Relaxed structures from a DFT study of these cases, among others:
- a bilayer of GaSe-type Ga2SeTe (Se-Ga-Ga-Te from the bottom) on SnSe2 in AbC AbbA stacking; sites lettered from the bottom, anions in capitals, strained to a common lattice
- a bilayer of GaSe-type Ga2SeTe (Se-Ga-Ga-Te from the bottom) on SnSe2 in AbC BccB stacking; sites lettered from the bottom, anions in capitals, strained to a common lattice
- a bilayer of GaSe-type Ga2SeTe (Se-Ga-Ga-Te from the bottom) on SnSe2 midway between AbC AbbA and AbC BccB stacking; sites lettered from the bottom, anions in capitals, strained to a common lattice
- a bilayer of GaSe-type Ga2SeTe (Se-Ga-Ga-Te from the bottom) on SnSe2 in AbC CaaC stacking; sites lettered from the bottom, anions in capitals, strained to a common lattice
- a bilayer of GaSe-type Ga2SeTe (Se-Ga-Ga-Te from the bottom) on SnSe2 sliding from AbC AbbA to AbC BccB stacking; sites lettered from the bottom, anions in capitals, strained to a common lattice
- a bilayer of GaSe-type Ga2SeTe (Se-Ga-Ga-Te from the bottom) on SnSe2 with its upper layer shifted 1/6 of the cell's long diagonal from AbC CaaC stacking; sites lettered from the bottom, anions in capitals, strained to a common lattice
- a bilayer of GaSe-type Ga2SeTe (Se-Ga-Ga-Te from the bottom) on SnSe2 with its upper layer shifted 5/12 of the cell's long diagonal from AbC CaaC stacking; sites lettered from the bottom, anions in capitals, strained to a common lattice
- a bilayer of GaSe-type Ga2SeTe (Se-Ga-Ga-Te from the bottom) on SnSe2 with its upper layer shifted 7/12 of the cell's long diagonal from AbC CaaC stacking; sites lettered from the bottom, anions in capitals, strained to a common lattice

They can include metastable forms, forms that only their symmetry keeps from distorting, and reference structures, such as a clean host or a free molecule. Many lattices were held, and may come from another functional.

A free-standing sheet (2 Ga, 3 Se, 1 Sn and 1 Te atoms), relaxed in r2SCAN+rVV10:
7
Lattice="3.3477 -1.9328 0 3.3477 1.9328 0 0 0 26" pbc="T T F"
Se 0 0 7.013
Sn 2.232 0 8.577
Se 4.464 0 10.143
Se 4.464 0 14.068
Ga 0 0 15.181
Ga 0 0 17.607
Te 4.464 0 18.959

A free-standing sheet (2 Ga, 3 Se, 1 Sn and 1 Te atoms), relaxed in r2SCAN+rVV10 with the layers' lateral shift held:
7
Lattice="3.3477 -1.9328 0 3.3477 1.9328 0 0 0 26" pbc="T T F"
Se 0.009 0 7.182
Sn 2.237 0 8.746
Se 4.45 0 10.313
Se 5.597 0 13.92
Ga 1.127 0 15.032
Ga 1.101 0 17.459
Te 5.565 0 18.811

A free-standing sheet (2 Ga, 3 Se, 1 Sn and 1 Te atoms), relaxed in r2SCAN+rVV10:
7
Lattice="3.3477 -1.9328 0 3.3477 1.9328 0 0 0 26" pbc="T T F"
Se 0 0 7.406
Sn 2.232 0 8.97
Se 4.464 0 10.536
Se 0 0 13.682
Ga 2.232 0 14.793
Ga 2.232 0 17.22
Te 0 0 18.572

A free-standing sheet (2 Ga, 3 Se, 1 Sn and 1 Te atoms), relaxed in r2SCAN+rVV10 with the layers' lateral shift held:
7
Lattice="3.3477 -1.9328 0 3.3477 1.9328 0 0 0 26" pbc="T T F"
Se 6.688 0 7.369
Sn 2.228 0 8.933
Se 4.474 0 10.499
Se 0.552 0 13.729
Ga 2.788 0 14.84
Ga 2.794 0 17.267
Te 0.562 0 18.619

A free-standing sheet (2 Ga, 3 Se, 1 Sn and 1 Te atoms), relaxed in r2SCAN+rVV10 with the layers' lateral shift held:
7
Lattice="3.3477 -1.9328 0 3.3477 1.9328 0 0 0 26" pbc="T T F"
Se 6.691 0 7.326
Sn 2.229 0 8.89
Se 4.471 0 10.456
Se 1.117 0 13.767
Ga 3.352 0 14.879
Ga 3.345 0 17.305
Te 1.113 0 18.657

A free-standing sheet (2 Ga, 3 Se, 1 Sn and 1 Te atoms), relaxed in r2SCAN+rVV10 with the layers' lateral shift held:
7
Lattice="3.3477 -1.9328 0 3.3477 1.9328 0 0 0 26" pbc="T T F"
Se 0 0 7.346
Sn 2.232 0 8.909
Se 4.463 0 10.474
Se 1.683 0 13.748
Ga 3.914 0 14.858
Ga 3.896 0 17.285
Te 1.665 0 18.637

A free-standing sheet (2 Ga, 3 Se, 1 Sn and 1 Te atoms), relaxed in r2SCAN+rVV10:
7
Lattice="3.3477 -1.9328 0 3.3477 1.9328 0 0 0 26" pbc="T T F"
Se 0 0 7.372
Sn 2.232 0 8.934
Se 4.464 0 10.499
Se 2.232 0 13.71
Ga 4.464 0 14.82
Ga 4.464 0 17.246
Te 2.232 0 18.599

A free-standing sheet (2 Ga, 3 Se, 1 Sn and 1 Te atoms), relaxed in r2SCAN+rVV10 with the layers' lateral shift held:
7
Lattice="3.3477 -1.9328 0 3.3477 1.9328 0 0 0 26" pbc="T T F"
Se 6.689 0 7.178
Sn 2.228 0 8.742
Se 4.473 0 10.309
Se 3.329 0 13.924
Ga 5.564 0 15.036
Ga 5.596 0 17.462
Te 3.365 0 18.814

A free-standing sheet (2 Ga, 3 Se, 1 Sn and 1 Te atoms), relaxed in rev-vdW-DF2:
7
Lattice="3.3708 -1.9461 0 3.3708 1.9461 0 0 0 26" pbc="T T F"
Se 0 0 7.013
Sn 2.247 0 8.6
Se 4.494 0 10.193
Se 4.494 0 14.017
Ga 0 0 15.154
Ga 0 0 17.6
Te 4.494 0 18.974

A free-standing sheet (2 Ga, 3 Se, 1 Sn and 1 Te atoms), relaxed in rev-vdW-DF2 with the layers' lateral shift held:
7
Lattice="3.3708 -1.9461 0 3.3708 1.9461 0 0 0 26" pbc="T T F"
Se 0.012 0 7.188
Sn 2.254 0 8.775
Se 4.476 0 10.368
Se 5.637 0 13.865
Ga 1.135 0 15.001
Ga 1.109 0 17.448
Te 5.603 0 18.821

A free-standing sheet (2 Ga, 3 Se, 1 Sn and 1 Te atoms), relaxed in rev-vdW-DF2:
7
Lattice="3.3708 -1.9461 0 3.3708 1.9461 0 0 0 26" pbc="T T F"
Se 0 0 7.437
Sn 2.247 0 9.024
Se 4.494 0 10.615
Se 0 0 13.606
Ga 2.247 0 14.743
Ga 2.247 0 17.189
Te 0 0 18.562

A free-standing sheet (2 Ga, 3 Se, 1 Sn and 1 Te atoms), relaxed in rev-vdW-DF2 with the layers' lateral shift held:
7
Lattice="3.3708 -1.9461 0 3.3708 1.9461 0 0 0 26" pbc="T T F"
Se 6.731 0 7.392
Sn 2.241 0 8.979
Se 4.511 0 10.571
Se 0.554 0 13.659
Ga 2.806 0 14.795
Ga 2.814 0 17.242
Te 0.567 0 18.615

A free-standing sheet (2 Ga, 3 Se, 1 Sn and 1 Te atoms), relaxed in rev-vdW-DF2 with the layers' lateral shift held:
7
Lattice="3.3708 -1.9461 0 3.3708 1.9461 0 0 0 26" pbc="T T F"
Se 6.734 0 7.34
Sn 2.244 0 8.927
Se 4.505 0 10.519
Se 1.125 0 13.705
Ga 3.375 0 14.84
Ga 3.368 0 17.287
Te 1.121 0 18.661

A free-standing sheet (2 Ga, 3 Se, 1 Sn and 1 Te atoms), relaxed in rev-vdW-DF2 with the layers' lateral shift held:
7
Lattice="3.3708 -1.9461 0 3.3708 1.9461 0 0 0 26" pbc="T T F"
Se 6.74 0 7.352
Sn 2.247 0 8.937
Se 4.496 0 10.529
Se 1.695 0 13.691
Ga 3.942 0 14.826
Ga 3.923 0 17.273
Te 1.676 0 18.647

A free-standing sheet (2 Ga, 3 Se, 1 Sn and 1 Te atoms), relaxed in rev-vdW-DF2:
7
Lattice="3.3708 -1.9461 0 3.3708 1.9461 0 0 0 26" pbc="T T F"
Se 0 0 7.369
Sn 2.247 0 8.954
Se 4.494 0 10.545
Se 2.247 0 13.659
Ga 4.494 0 14.793
Ga 4.494 0 17.241
Te 2.247 0 18.615

A free-standing sheet (2 Ga, 3 Se, 1 Sn and 1 Te atoms), relaxed in rev-vdW-DF2 with the layers' lateral shift held:
7
Lattice="3.3708 -1.9461 0 3.3708 1.9461 0 0 0 26" pbc="T T F"
Se 6.735 0 7.172
Sn 2.243 0 8.759
Se 4.506 0 10.351
Se 3.352 0 13.877
Ga 5.604 0 15.013
Ga 5.634 0 17.459
Te 3.387 0 18.834

A free-standing sheet (2 Ga, 3 Se, 1 Sn and 1 Te atoms), relaxed in optB86b-vdW:
7
Lattice="3.3632 -1.9417 0 3.3632 1.9417 0 0 0 26" pbc="T T F"
Se 0 0 7.016
Sn 2.242 0 8.604
Se 4.484 0 10.197
Se 4.484 0 14.016
Ga 0 0 15.154
Ga 0 0 17.596
Te 4.484 0 18.972

A free-standing sheet (2 Ga, 3 Se, 1 Sn and 1 Te atoms), relaxed in optB86b-vdW with the layers' lateral shift held:
7
Lattice="3.3632 -1.9417 0 3.3632 1.9417 0 0 0 26" pbc="T T F"
Se 0.012 0 7.191
Sn 2.249 0 8.779
Se 4.466 0 10.372
Se 5.625 0 13.863
Ga 1.133 0 15.001
Ga 1.105 0 17.443
Te 5.589 0 18.819

A free-standing sheet (2 Ga, 3 Se, 1 Sn and 1 Te atoms), relaxed in optB86b-vdW:
7
Lattice="3.3632 -1.9417 0 3.3632 1.9417 0 0 0 26" pbc="T T F"
Se 0 0 7.43
Sn 2.242 0 9.018
Se 4.484 0 10.61
Se 0 0 13.612
Ga 2.242 0 14.75
Ga 2.242 0 17.193
Te 0 0 18.568

A free-standing sheet (2 Ga, 3 Se, 1 Sn and 1 Te atoms), relaxed in optB86b-vdW with the layers' lateral shift held:
7
Lattice="3.3632 -1.9417 0 3.3632 1.9417 0 0 0 26" pbc="T T F"
Se 6.716 0 7.388
Sn 2.237 0 8.976
Se 4.5 0 10.568
Se 0.552 0 13.663
Ga 2.8 0 14.801
Ga 2.808 0 17.243
Te 0.566 0 18.618

A free-standing sheet (2 Ga, 3 Se, 1 Sn and 1 Te atoms), relaxed in optB86b-vdW with the layers' lateral shift held:
7
Lattice="3.3632 -1.9417 0 3.3632 1.9417 0 0 0 26" pbc="T T F"
Se 6.719 0 7.337
Sn 2.239 0 8.924
Se 4.494 0 10.517
Se 1.123 0 13.708
Ga 3.368 0 14.845
Ga 3.36 0 17.287
Te 1.118 0 18.663

A free-standing sheet (2 Ga, 3 Se, 1 Sn and 1 Te atoms), relaxed in optB86b-vdW with the layers' lateral shift held:
7
Lattice="3.3632 -1.9417 0 3.3632 1.9417 0 0 0 26" pbc="T T F"
Se 6.725 0 7.351
Sn 2.242 0 8.937
Se 4.485 0 10.529
Se 1.692 0 13.693
Ga 3.933 0 14.829
Ga 3.914 0 17.271
Te 1.672 0 18.648

A free-standing sheet (2 Ga, 3 Se, 1 Sn and 1 Te atoms), relaxed in optB86b-vdW:
7
Lattice="3.3632 -1.9417 0 3.3632 1.9417 0 0 0 26" pbc="T T F"
Se 0 0 7.369
Sn 2.242 0 8.955
Se 4.484 0 10.547
Se 2.242 0 13.66
Ga 4.484 0 14.796
Ga 4.484 0 17.239
Te 2.242 0 18.615

A free-standing sheet (2 Ga, 3 Se, 1 Sn and 1 Te atoms), relaxed in optB86b-vdW with the layers' lateral shift held:
7
Lattice="3.3632 -1.9417 0 3.3632 1.9417 0 0 0 26" pbc="T T F"
Se 6.719 0 7.175
Sn 2.237 0 8.763
Se 4.496 0 10.356
Se 3.343 0 13.876
Ga 5.591 0 15.013
Ga 5.622 0 17.455
Te 3.381 0 18.832

A free-standing sheet (2 Ga, 3 Se, 1 Sn and 1 Te atoms), relaxed in LDA:
7
Lattice="3.3073 -1.9095 0 3.3073 1.9095 0 0 0 26" pbc="T T F"
Se 0 0 7.117
Sn 2.205 0 8.683
Se 4.41 0 10.256
Se 4.41 0 14.009
Ga 0 0 15.125
Ga 0 0 17.524
Te 4.41 0 18.881

A free-standing sheet (2 Ga, 3 Se, 1 Sn and 1 Te atoms), relaxed in LDA with the layers' lateral shift held:
7
Lattice="3.3073 -1.9095 0 3.3073 1.9095 0 0 0 26" pbc="T T F"
Se 0.009 0 7.299
Sn 2.21 0 8.865
Se 4.395 0 10.438
Se 5.527 0 13.852
Ga 1.112 0 14.968
Ga 1.091 0 17.366
Te 5.5 0 18.724

A free-standing sheet (2 Ga, 3 Se, 1 Sn and 1 Te atoms), relaxed in LDA:
7
Lattice="3.3073 -1.9095 0 3.3073 1.9095 0 0 0 26" pbc="T T F"
Se 0 0 7.59
Sn 2.205 0 9.156
Se 4.41 0 10.729
Se 0 0 13.563
Ga 2.205 0 14.681
Ga 2.205 0 17.08
Te 0 0 18.437

A free-standing sheet (2 Ga, 3 Se, 1 Sn and 1 Te atoms), relaxed in LDA with the layers' lateral shift held:
7
Lattice="3.3073 -1.9095 0 3.3073 1.9095 0 0 0 26" pbc="T T F"
Se 6.603 0 7.536
Sn 2.199 0 9.102
Se 4.427 0 10.676
Se 0.543 0 13.622
Ga 2.754 0 14.739
Ga 2.761 0 17.138
Te 0.557 0 18.496

A free-standing sheet (2 Ga, 3 Se, 1 Sn and 1 Te atoms), relaxed in LDA with the layers' lateral shift held:
7
Lattice="3.3073 -1.9095 0 3.3073 1.9095 0 0 0 26" pbc="T T F"
Se 6.606 0 7.477
Sn 2.202 0 9.041
Se 4.421 0 10.615
Se 1.105 0 13.674
Ga 3.314 0 14.79
Ga 3.303 0 17.189
Te 1.098 0 18.548

A free-standing sheet (2 Ga, 3 Se, 1 Sn and 1 Te atoms), relaxed in LDA with the layers' lateral shift held:
7
Lattice="3.3073 -1.9095 0 3.3073 1.9095 0 0 0 26" pbc="T T F"
Se 6.612 0 7.492
Sn 2.205 0 9.055
Se 4.412 0 10.629
Se 1.664 0 13.658
Ga 3.869 0 14.773
Ga 3.848 0 17.172
Te 1.643 0 18.531

A free-standing sheet (2 Ga, 3 Se, 1 Sn and 1 Te atoms), relaxed in LDA:
7
Lattice="3.3073 -1.9095 0 3.3073 1.9095 0 0 0 26" pbc="T T F"
Se 0 0 7.519
Sn 2.205 0 9.082
Se 4.41 0 10.656
Se 2.205 0 13.62
Ga 4.41 0 14.734
Ga 4.41 0 17.133
Te 2.205 0 18.493

A free-standing sheet (2 Ga, 3 Se, 1 Sn and 1 Te atoms), relaxed in LDA with the layers' lateral shift held:
7
Lattice="3.3073 -1.9095 0 3.3073 1.9095 0 0 0 26" pbc="T T F"
Se 6.61 0 7.288
Sn 2.201 0 8.853
Se 4.418 0 10.426
Se 3.291 0 13.861
Ga 5.5 0 14.977
Ga 5.526 0 17.375
Te 3.322 0 18.733

A free-standing sheet (2 Ga, 3 Se, 1 Sn and 1 Te atoms), relaxed in r2SCAN+rVV10 with the layers' lateral shift held:
7
Lattice="3.3477 -1.9328 0 3.3477 1.9328 0 0 0 26" pbc="T T F"
Se 3.344 1.924 7.265
Sn 2.23 -0.005 8.828
Se 4.468 0.014 10.395
Se 1.118 0.467 13.828
Ga 3.353 0.474 14.939
Ga 3.344 0.496 17.366
Te 1.112 0.496 18.718
